Computed values

At the DFT-r2SCAN level, an O atom (neighbours Ga at 1.87 Å (which has 4 O), In at 2.15 Å (5 O), In at 2.19 Å (5 O); 2.86 Å from the defect) at an O vacancy (charge 0; the missing O was bonded to 3 In; nearest metals In at 1.8 Å, In at 2.3 Å, In at 2.3 Å, Ga at 3.6 Å and Zn at 3.6 Å) in amorphous InGaZnO4 of low density (5.53 g/cm³) (remark: such values missed their lab check; a learned potential made the glass; the sign means little, as η is near 1) shows an electric quadrupole coupling constant C_Q of the O-17 nucleus of -4.07 MHz and an electric-field-gradient (EFG) asymmetry η of 0.90.